When P on the O site in gold(III) oxide chloride in R3̄, #148 (site fraction 1/12) is calculated with N12 (remark: doubtful: it includes the strain energy of another functional's geometry), the substitutional energy is 0.7 eV.
We ran MACE-MPA-0 (machine-learned potential) on Cu on the Cr site in CrRh₂Sb in I4/mmm, #139 (site fraction 1/8) and found that its substitutional energy is -0.3 eV.
We ran AM05 on Mn on the Si site in zinc orthosilicate-V in Imma, #74 (site fraction 1/4) (remark: doubtful: it includes the strain energy of another functional's geometry) and found that its substitutional energy is 4.1 eV.
We ran MACE-MPA-0 (machine-learned potential) on Sb substituting for Sn (site 2 of 3) in SnGeTe2 in C2 (1 in 9) and found that its substitutional energy is 0.5 eV.
We ran r²SCAN+SOC on C substituting for Si in MgCu2SiSe4 in Pmn21 (1 in 4) (remark: doubtful: it includes the strain energy of another functional's geometry) and found that its substitutional energy is 4.1 eV.
When I on the Cl site (site 1 of 2) in Bi₂STeCl₂ in P3m1, #156 (site fraction 1/8) is calculated with r²SCAN (remark: doubtful: it includes the strain energy of another functional's geometry), the substitutional energy is 0.7 eV.
We ran r²SCAN on Fe substituting for Ge in stannite Cu2ZnGeS4 in I-42m (1 in 4) and found that its substitutional energy is 0.0 eV.
When C on the B site in CaInB₂O₆ in R3̄, #148 (site fraction 1/8) is calculated with PET-OMat-S (machine-learned potential), the substitutional energy is 0.7 eV.
We ran r²SCAN+rVV10 on Cr on the Ir site in L10 VIr in P4/mmm, #123 (site fraction 1/16) and found that its substitutional energy is 1.4 eV.
When Sb on the Hg site in ordered Cd₀.₅Hg₀.₅Te in P3m1, #156 (site fraction 1/9) is calculated with r²SCAN+D3(BJ)-ATM (remark: doubtful), the substitutional energy is 1.7 eV.
We ran HSE on Al substituting for Si in MgInSiN3 in Cc (1 in 8) (remark: doubtful: it includes the strain energy of another functional's geometry) and found that its substitutional energy is 2.7 eV.
When Si on the O site (6-fold site) in Ba₃SrNb₂O₉ in P3̄m1, #164 (site fraction 1/18) is calculated with GGA-PBEsol, the substitutional energy is 8.2 eV.
When Mo substituting for Nb in Nb2Pd in Fmmm (1 in 18) is calculated with GGA-PBEsol, the substitutional energy is 0.2 eV.
When Fe on the Mg site in karrooite (magnesium dititanate) in Cmcm, #63 (site fraction 1/6) is calculated with GGA-PBEsol, the substitutional energy is 4.0 eV.
We ran MS-B86bl on Cr on the Lu site in M-type lutetium orthotantalate (site fraction 1/4) (remark: doubtful: it includes the strain energy of another functional's geometry) and found that its substitutional energy is 5.4 eV.
We ran HSE on Li on the Na site (next to 4 F and 2 H) in Na₄HF₃ in Pm3̄m, #221 (site fraction 1/16) (remark: doubtful: it includes the strain energy of another functional's geometry) and found that its substitutional energy is -0.1 eV.
We ran BEEF-vdW on P on the N site (site 6 of 6) in Sc₃GaAl₂N₆ in P3m1, #156 (site fraction 1/18) (remark: doubtful: it includes the strain energy of another functional's geometry) and found that its substitutional energy is 1.4 eV.
We ran GGA-PBEsol on S on the Te site (next to 4 Ba and 2 La) in BaLaTe₂ in P4/mmm, #123 (site fraction 1/16) and found that its substitutional energy is -0.7 eV.
We ran AM05 on Mg substituting for Sc (site 4 of 4) in Sc4GaAl3N8 in Cm (1 in 8) (remark: doubtful: it includes the strain energy of another functional's geometry) and found that its substitutional energy is 3.5 eV.
When Sn on the Bi site in bismuth diselenide in P1̄, #2 (site fraction 1/12) is calculated with rVV10, the substitutional energy is 0.2 eV.
We ran GGA-PBEsol on Cd on the Li site in lithium rubidium molybdate in Cc, #9 (site fraction 1/4) and found that its substitutional energy is 4.0 eV.
We ran GGA-PBEsol on Te substituting for Se (site 2 of 3) in SrPSe3 in P21/c (1 in 24) and found that its substitutional energy is 0.6 eV.
When Sc substituting for Ti in HfTiO4 in Pnc2 (1 in 4) is calculated with LAK (remark: doubtful: it includes the strain energy of another functional's geometry), the substitutional energy is 1.7 eV.
We ran r²SCAN+D3(BJ)-ATM on Br substituting for Te (6-fold site) in AgTeO3 in P21/m (1 in 8) (remark: doubtful: it includes the strain energy of another functional's geometry) and found that its substitutional energy is 6.4 eV.
We ran r²SCAN on Y on the Sc site in ScAl₂ in P6₃/mmc, #194 (site fraction 1/12) and found that its substitutional energy is 0.0 eV.
When Hf substituting for Nb (4-fold site) in NaNb3O8 in Pmmn (1 in 12) is calculated with r²SCAN, the substitutional energy is 0.6 eV.
We ran r²SCAN+SOC on S substituting for As (site 2 of 2) in Ga7PAs2Sb4 in Cm (1 in 6) (remark: doubtful: it includes the strain energy of another functional's geometry) and found that its substitutional energy is 0.2 eV.
We ran BLYP on Au on the In site in rock salt indium monophosphide (site fraction 1/27) (remark: doubtful: it includes the strain energy of another functional's geometry) and found that its substitutional energy is 0.8 eV.
When Se on the I site in lithium iodide in Fm3̄m, #225 (site fraction 1/27) is calculated with PET-OMat-S (machine-learned potential), the substitutional energy is 0.6 eV.
We ran r²SCAN on Ni on the Pd site (10-fold site) in ScPdSn in P6̄2c, #190 (site fraction 1/12) and found that its substitutional energy is 0.8 eV.
We ran OFR2 on Sn substituting for Zn in ZnTe in F-43m (1 in 16) (remark: doubtful: it includes the strain energy of another functional's geometry) and found that its substitutional energy is 1.8 eV.
When Mg on the In site (site 2 of 4) in In₄GaAlSb₆ in Pmm2, #25 (site fraction 1/8) is calculated with SevenNet-0 (machine-learned potential), the substitutional energy is -0.4 eV.